Simulation summary

At the r²SCAN+SOC level, a neutral V vacancy in V3Mo3Sn2 (R32) (32-atom cell) shows a density of states N(E) averaged over approximately EF ± 0.4 eV of 0.658 states/eV per atom.

At the DFT-PBEsol level, Zr substituting for Ti in Ti2Nb3Ge3 (P63/mcm) (1 in 8) shows a density of states N(E) averaged over approximately EF ± 0.4 eV of 0.877 states/eV per atom.

At the DFT-HSE06 level, Ti4PdZn (P4/mmm, tetragonal) shows a density of states N(E) averaged over approximately EF ± 0.4 eV of 0.486 states/eV per atom.

According to DFT-HSE06, rhenium substituting for hafnium (ReHf) in Hf2Ge (I4/mcm, tetragonal) (substitution level 1/16) has a density of states N(E) averaged over approximately EF ± 0.4 eV of 0.331 states/eV per atom.

According to DFT-r2SCAN, silver substituting for zinc (AgZn) in CaRhZn (C2/m, monoclinic) (substitution level 1/12) has a density of states N(E) averaged over approximately EF ± 0.4 eV of 0.527 states/eV per atom.

According to MGGAC, nickel substituting for chromium (NiCr) in CrRh2Sn (P4/mmm, tetragonal) (substitution level 1/8) has a density of states N(E) averaged over approximately EF ± 0.4 eV of 0.599 states/eV per atom, a spin polarization near EF of 39.03 %, a net μ_spin per cell of 26.12 μB and a largest single-site spin moment (m_max) of 3.558 μB.

According to DFT-r2SCAN, Ti3WSi8 (C222, orthorhombic) has a density of states N(E) averaged over approximately EF ± 0.4 eV of 0.321 states/eV per atom.

According to DFT-r2SCAN, zirconium substituting for hafnium (ZrHf) in Hf2Nb2TiC5 (R-3m, rhombohedral) (25% Zr-doped) has a density of states N(E) averaged over approximately EF ± 0.4 eV of 0.237 states/eV per atom.

According to DFT-r2SCAN, zinc substituting for germanium (ZnGe) in Co6SiGe2 (P-62m, hexagonal) (substitution level 1/6) has a density of states N(E) averaged over approximately EF ± 0.4 eV of 0.817 states/eV per atom, a spin polarization near EF of -67.01 % and a largest single-site spin moment (m_max) of 1.508 μB.

At the DFT-PBEsol level, HfZr2Au2NiAl3 (Amm2, orthorhombic) shows a density of states N(E) averaged over approximately EF ± 0.4 eV of 0.477 states/eV per atom.

At the DFT-r2SCAN level, gallium substituting for zinc (GaZn) in LaAu4ZnAl2 (R-3m, rhombohedral) (substitution level 1/4) shows a density of states N(E) averaged over approximately EF ± 0.4 eV of 0.385 states/eV per atom.

According to MS-PBEl, RhPt5In2 (Pbam) has a density of states N(E) averaged over approximately EF ± 0.4 eV of 0.724 states/eV per atom.